- NH adsorbed on Si-terminated CoSi2(111): rev-vdW-DF2 (remark: this method missed its lab check) formation energy (against NH3(g) and H2(g)) 0.29 eV